Calculations on the (10-10) facet of In<sub>5</sub>AlAs<sub>6</sub> [P31m] (t<sub>film</sub> = 6.4 Å) with LDA yield an electron affinity of 4.48 eV.

With PBEsol, we obtain for a neutral native Pd interstitial in palladium monotelluride [R3m] (30-atom simulation cell, Te-rich chemical potentials) a defect formation energy of 0.86 eV.

With PBEsol, we obtain for substitutional Bi on the Co site in Co<sub>4</sub>B<sub>6</sub>O<sub>13</sub> [I-43m] (on 1 of 8 sublattice sites) (remark: not the ground state) a net spin moment of the cell of 20 μB and a largest spin moment on one atom of 2.456 μB.

Calculations on the (010) facet of Pb<sub>3</sub>SnSe<sub>2</sub>Te<sub>2</sub> [Cm] (t<sub>film</sub> = 6.6 Å) with HSE06 yield a mean distance to the nearest neighbour of 2.806 Å, a distance between the film's outermost nuclei of 4.552 Å and a shortest distance between two atoms of 2.621 Å.

Calculations on Ba2SrTeO6 [R-3] with TM yield a theoretical widest gap near the Fermi level of 3.765 eV and a theoretical gap between filled and empty levels of 3.765 eV.

Calculations on the (100) facet of Sr<sub>2</sub>CdAs<sub>2</sub> [Cmc2<sub>1</sub>] (t<sub>film</sub> = 8.8 Å) with r²SCAN yield an ionization energy of 3.80 eV.

With mBEEF, we obtain for a neutral missing Ge atom (next to 1 Si and 3 Sn) in Si<sub>8</sub>Ge<sub>3</sub>Sn<sub>5</sub> [P1] (pure-element reservoirs, 32-atom supercell) (remark: doubtful: it includes the strain energy of another functional's geometry) a defect formation energy of 2.15 eV.

With HISS, we obtain for the (100) facet of BaH<sub>2</sub>TeO<sub>2</sub>F<sub>4</sub> [Pmn2<sub>1</sub>] (t<sub>film</sub> = 16.4 Å) an ionization energy of 8.40 eV.

Calculations on Ta<sub>5</sub>W<sub>6</sub>Mo [Immm] with PBEsol yield a bulk modulus of 271 GPa.

Calculations on the (100) facet of Zr<sub>2</sub>TiSi<sub>2</sub> [P4/mbm] (t<sub>film</sub> = 10.2 Å) with HSE06 yield a work function of 3.38 eV.

Calculations on a neutral N vacancy in TaMo2N3 [P-31m] (36-atom cell, from the pure elements) with PBEsol yield a defect formation energy of 2.35 eV.

Calculations on Li<sub>3</sub>VS<sub>3</sub>Se [R3m] with LDA yield a volume of 24.6 Å³/atom.

With PBEsol, we obtain for the (001) facet of RuCoAl [Cmcm] (t<sub>film</sub> = 4.2 Å) a mean distance to the nearest neighbour of 2.429 Å, a distance between the film's outermost nuclei of 2.511 Å and a shortest distance between two atoms of 2.294 Å.

Calculations on substitutional Se on the S site (site 1 of 2) in In<sub>3</sub>Ga<sub>3</sub>S<sub>2</sub>Te<sub>4</sub> [Cm] (on 1 of 6 sublattice sites) with rVV10 yield a substitution energy of 0.20 eV.

Calculations on substitutional S on the O site (2-fold site) in Sc<sub>2</sub>V<sub>2</sub>O<sub>7</sub> [C2/m] (doped with 7.14% sulfur) with PBEsol yield a net spin moment of the cell of 4 μB and a largest spin moment on one atom of 0.765 μB.

With PBEsol, we obtain for the (100) facet of GeSc<sub>2</sub>Te<sub>4</sub> [I-4m2] (t<sub>film</sub> = 5.9 Å) a theoretical band gap of 0.65 eV.